Simulation summary

| formula | space group | system | functional | result |
|---|---|---|---|---|
| Zr₂TiNb₃N₆ | #156 | neutral N vacancy (V_N) (site 1 of 6), 48-atom cell | HISS | density of states N(E) averaged over approximately EF ± 0.4 eV 0.285 states/eV per atom |
| Hg4Zn2Se3Te2S | Cm | - | r²SCAN | mean bond length at the Te site for 4-fold coordination 2.775 Å; mean bond length at the S site for 4-fold coordination 2.542 Å |
| HfSnPt₂S₈ | #8 | Bi-on-Sn substitution (Bi_Sn), 1 in 4 | DD-r2SCANH | total magnetization of the cell 1 μB; largest local spin magnetic moment μ_spin 0.116 μB |
| ZrCo2P2 | P-3m1 | (11-20) surface, 7.3 Å film | MS-PBEl | density of states N(E) averaged over approximately EF ± 0.2 eV 0.859 states/eV per atom |